Q: What does PBE0-D3(BJ)/SMD//B3LYP-D4 give for the breaking of the Si–O linkage by the HF2⁻ ion in water for phosphosilicate glass modeled as the SiF3-OPO(OH)2 cluster (microsolvated by 3 extra waters, 1 mol/L etchant, associative route) (remark: this method missed its lab check; the change with temperature is unreliable)?
A: The log10 k (Eyring, per bond, k in s⁻¹, 80 °C, 1 M etchant) is 8.3.

Task: estimate the ωB97X-D3(BJ) result for gaseous ZrCl3(NHtBu) (name: (tert-butylamido)trichlorozirconium).
Answer: smallest zirconium–chlorine internuclear separation (central atom to ligand) 2.332 Å, longest centre–ligand distance r_max(Zr–Cl) 2.350 Å, Zr-N internuclear distance 1.980 Å, smallest Cl–Zr–Cl bond angle 110 degrees, largest Cl–Zr–Cl bond angle 111 degrees and smallest angle subtended at zirconium by its chlorine and nitrogen neighbours 104 degrees

Task: estimate the a collision-limit estimate on ωB97M(2)//PBE0-D3(BJ) result for the gas-phase reaction [PbCl2]2 → 2 PbCl2 (remark: not checked against measurements).
Answer: upper limit of log10 k∞ (k∞ in s⁻¹) at 200 °C 4.2, upper limit of log10 k∞ (k∞ in s⁻¹) at 300 °C 6.7 and upper limit of log10 k∞ (k∞ in s⁻¹) at 400 °C 8.4

Q: What does RPBE give for an ordered alloy with Al substituting for 1 of 4 Ga atoms in GaN (P6_3mc, hexagonal) (WZ, Ga3AlN4 cell, P3m1, net charge 0, full Al (0001) planes, pure shear on the (10-10)[-12-10] slip system, other σij relaxed)?
A: The Cauchy shear stress at 1.4% shear strain is 1.50 GPa, the Cauchy shear stress at 3.5% shear strain is 3.72 GPa, the Cauchy shear stress at 7% shear strain is 7.27 GPa, the Cauchy shear stress at 10.5% shear strain is 10.5 GPa, the Cauchy shear stress at 14% shear strain is 13.4 GPa and the Cauchy shear stress at 17.5% shear strain is 15.7 GPa.

Task: estimate the ωB97X-D3(BJ) result for gaseous CaBr2 (name: calcium dibromide).
Answer: harmonic wave number ν̃ of vibration 1 of 4 in order of increasing energy 34 cm-1, harmonic wave number ν̃ of vibration 2 of 4 in order of increasing energy 37 cm-1, harmonic wave number ν̃ of vibration 3 of 4 in order of increasing energy 183 cm-1 and harmonic wave number ν̃ of vibration 4 of 4 in order of increasing energy 377 cm-1

Q: What does LAK on r2SCAN geometries give for a Ga atom (neighbours O at 1.82, 1.83, 1.84 and 1.96 Å; nearest metal Ga at 2.79 Å; 2.94 Å from the defect) at interstitial H (charge 0; as unbonded H; nearest metals Ga at 2.4 Å, Ga at 2.7 Å, Ga at 2.8 Å, Ga at 2.9 Å and Ga at 3.0 Å) in amorphous Ga2O3 (remark: a learned potential made the glass; the isotropic part lacks core polarization; this form is never the stable one in HSE06)?
A: The isotropic average Tr(A)/3 of the ⁶⁹Ga hyperfine tensor is -15.5 MHz, the ⁶⁹Ga hyperfine tensor eigenvalue closest to zero is -15.1 MHz, the ⁶⁹Ga hyperfine tensor eigenvalue of second-largest magnitude is -15.4 MHz and the largest-magnitude principal value of the ⁶⁹Ga hyperfine tensor is -16.1 MHz.

Q: What does RPBE//rev-vdW-DF2 give for the reaction 31 Ni(Me-amd)2(g) + 12 SiH4(g) → Ni31Si12(s) + 62 CH3NC(CH3)NCH2(g) + 55 H2(g) (Me-amd: N,N'-dimethylacetamidinate) (remark: this method missed its lab check, putting depositions too far uphill)?
A: The reaction energy from total electronic energies is 25.83 eV, the ΔG at 200 °C with each gas at 1 bar is -33.96 eV, the ΔG at 300 °C with each gas at 1 bar is -44.23 eV and the ΔG at 400 °C with each gas at 1 bar is -54.62 eV.

Task: estimate the HSE06 on r2SCAN+rVV10 geometries result for perovskite-type SrTiO3 in which zirconium replaces 1 of the titanium atoms in 8 formula units (stress-free, space group R3) (remark: not checked against measurements).
Answer: computed E_gap 3.77 eV

Task: estimate the ωB97M-V//ωB97X-D3(BJ) result for gaseous CCl2 (name: dichloromethylene) (remark: not checked against measurements).
Answer: electron affinity (vertical) 1.14 eV and vertical photodetachment energy of the anion 1.91 eV

Q: What does r2SCAN+rVV10 give for the reaction Ru(dmpd)2 → C14H21Ru* + H* (by C-H scission; Ru(dmpd)2 = bis(2,4-dimethylpentadienyl)ruthenium) at a full inhibitor layer of acetic acid (bound by AcOH → C2H3O2* + ½ H2; 7.6 per nm²), less one molecule per cell, on pristine Ru(0001) (1.57 nm² surface unit cell)?
A: The qB(reacting Ru, TS) from Bader charge analysis is 0.07 e, the qB(reacting C, TS) from Bader charge analysis is -0.07 e and the qB(reacting H, TS) from Bader charge analysis is -0.14 e.

Q: What does r2SCAN meta-GGA give for an O atom (bonded to 1 In, 1 Ga and 1 Zn; to 1 In, 1 Ga and 2 Zn without the defect; 2.65 Å from the defect) at interstitial H (charge -1; as H on metal; nearest metals Zn at 1.6 Å, Ga at 2.4 Å, Ga at 2.6 Å, Zn at 3.3 Å and Zn at 3.4 Å) in melt-quenched amorphous InGaZnO4 (quench rate 270 K/ps) (remark: not checked against measurements; a learned potential made the glass; usually not the lowest form at this charge; includes a lasting rearrangement of the glass; without the cell's charged background, about 0.2 eV higher per unit of positive charge; with the core hole its sign may differ)?
A: The initial-state oxygen 1s core-electron binding energy minus its mean value in the film without defects is -0.32 eV and the initial-state contribution to the O 1s binding energy shift, referenced to the same atom with no defect present is -0.31 eV.

Q: What does detailed balance with unit sticking on rev-vdW-DF2 give for adsorbed AlF2I on Al/Rh-terminated RhAl(110) (remark: this method missed its lab check on binding energies; a pose with a barely broken bond is lower; some starts fell apart, so it may be short-lived)?
A: The desorption rate constant at 200 °C, log10(k/s⁻¹) is -3.2, the desorption rate constant at 300 °C, log10(k/s⁻¹) is 0.4 and the desorption rate constant at 400 °C, log10(k/s⁻¹) is 2.9.

Task: estimate the HSE06 hybrid DFT result for wz-Ga0.75Sc0.25N containing compensating V_cation (2.08% of cation sites) and V_N (2.08% of N sites) (fully relaxed, single Ga35Sc12N47 SQS) (remark: not checked against measurements).
Answer: electromechanical coupling coefficient k_t² 6.1 %

Q: What does PBE0-D3(BJ)//ωB97X-D3(BJ) give for gaseous GaMe(NHtBu) (name: (tert-butylamido)(methyl)gallium) (remark: not checked against measurements)?
A: The ionisation energy (vertical) is 7.18 eV, the first adiabatic ionization energy is 5.83 eV, the electron affinity (vertical) is 0.68 eV, the EA (adiabatic) is 1.14 eV and the vertical photodetachment energy of the anion is 1.47 eV.

Task: estimate the HSE06 on r2SCAN+rVV10 geometries result for a free-standing (101)-oriented anatase TiO2 film (I41/amd, 4 cation layers thick) (biaxial strain ε = -2%, bare surfaces) (remark: not checked against measurements; the k-mesh can miss a band edge).
Answer: average ionization potential of the two surfaces 8.43 eV, electron affinity averaged over both surfaces 4.44 eV and computed E_gap (counting any surface states) 4.00 eV

Task: estimate the r2SCAN meta-GGA result for an O atom (bonded to 1 In and 3 Zn; 3.82 Å from the defect) at interstitial H (charge -1; as a hydroxyl; nearest metals Zn at 2.3 Å, Zn at 2.4 Å, Zn at 2.5 Å, Zn at 2.7 Å and Zn at 2.9 Å) in indium zinc oxide (amorphous, 1 In per 3 Zn) (remark: not checked against measurements; a learned potential made the glass; it may ionize in a larger cell; metals trap two of the electrons, and in HSE06 such forms are almost never as stable as charge +1; includes a lasting rearrangement of the glass; without the cell's charged background, about 0.2 eV higher per unit of positive charge; with the core hole its sign may differ).
Answer: initial-state oxygen 1s core-electron binding energy minus its mean value in the film without defects -0.26 eV and initial-state contribution to the O 1s binding energy shift, referenced to the same atom with no defect present 0.12 eV

Q: What does scalar-relativistic r2SCAN give for a single gas-phase pair of neutral B and Pd atoms (pair energy minus the sum of the isolated-atom energies, lowest state found) (remark: not checked against measurements)?
A: The interaction energy at a separation of 1.5 Å is -3.092 eV.

Q: What does scalar-relativistic MP2 give for a single gas-phase pair of neutral Cu and Mo atoms (lowest-energy state found, zero impact parameter, as a function of c.m. collision energy) (remark: not checked against measurements; less sure, as one determinant describes the pair poorly)?
A: The distance of closest approach at 3 eV is 1.751 Å, the distance of closest approach at 10 eV is 1.529 Å, the distance of closest approach at 30 eV is 1.295 Å and the distance of closest approach at 100 eV is 1.037 Å.

Q: What does HISS + one-dimensional multiphonon theory with HSE06 coupling give for a pair made of a substitutional F impurity at the O site and an O vacancy defect in baddeleyite-type HfO2 (at O sites with 4 Hf neighbors (average 2.20 Å) and 3 Hf neighbors (average 2.08 Å), spin moment 1 μB in the 0 charge state and 0 μB in the -1 charge state) (remark: near or past the s-wave limit, so it only shows fast capture; such values missed their lab check badly, and real capture can be far faster)?
A: The σn (direct multiphonon, 300 K, q = 0) is 1.3e-14 cm².

Q: What does r2SCAN meta-GGA give for a Zn atom (neighbours O at 1.96, 1.99, 2.03, 2.11 and 2.20 Å; H at 2.16 Å; nearest metal In at 2.94 Å; 2.16 Å from the defect) at interstitial H (charge 0; as H on metal; nearest metals Zn at 2.2 Å, In at 2.5 Å, In at 2.6 Å, In at 2.9 Å and Zn at 3.0 Å) in indium zinc oxide (amorphous, 1 In per 2 Zn) (remark: a learned potential made the glass; the structure isn't a minimum in HSE06; this form is never the stable one in HSE06)?
A: The l = 0 component of the spin population in the atom's PAW augmentation sphere is -0.006 electrons, the l = 1 projected spin population in the atom's PAW augmentation sphere is -0.004 electrons and the d component of the site-projected spin magnetisation (PAW sphere) is 0.020 electrons.

Q: What does r2SCAN+rVV10 on r2SCAN geometries give for the recoil ejection of Cl from the surface of OH/H-terminated Si(100)-(2×1) (one of each per dimer, all OH on the same side of the row) after replacement of 3.4 OH per nm² by Cl (outermost Cl atom with 1 Cl-Si bond to the surface, recoil along the outward surface normal, 1.18 nm² cell, 0 K) (remark: the same calculation in r2SCAN missed its lab check on differences between elements' cohesive energies)?
A: The E_removal (neutral Cl to infinite separation, unrelaxed) is 4.22 eV.

Q: What does rev-vdW-DF2 give for Ti3O (P-31c, trigonal)?
A: The energy change on transforming this structure into a P312 polymorph is 0.006 eV per atom.

Task: estimate the binary-encounter-Bethe (BEB) theory on Hartree-Fock orbitals with an ωB97M-V threshold result for gaseous SnH2(NH2)2 (name: diamidodihydridotin) (remark: not checked against measurements).
Answer: electron-impact total ionization cross section (TICS) at 10 eV 0.119 Å², electron-impact total ionization cross section (TICS) at 12 eV 0.439 Å², electron-impact total ionization cross section (TICS) at 15 eV 1.61 Å², electron-impact total ionization cross section (TICS) at 20 eV 3.81 Å², electron-impact total ionization cross section (TICS) at 30 eV 6.90 Å² and electron-impact total ionization cross section (TICS) at 50 eV 9.28 Å²

Q: What does r2SCAN+rVV10 give for a surface N atom (bonded to 2 H and Al, and to Al of the adsorbate; donating 2 H bonds to N; level with the adsorbate-free surface's top heavy atom) beside the adsorbed product of the step N-H* + AlMe3 → N-AlMe2* + CH4 on AlN(10-10), with one NH2 on each top Al and one H on each top N (coverage 1.08 per nm²) (remark: the product may have lower forms)?
A: The smallest bond length d(N–H) is 1.02 Å, the length of the longest nitrogen–hydrogen bond is 1.03 Å, the N–Al bond length is 1.88 Å, the N–Al bond length to the adsorbate is 1.95 Å and the min. donated HB length (H···N) is 2.14 Å.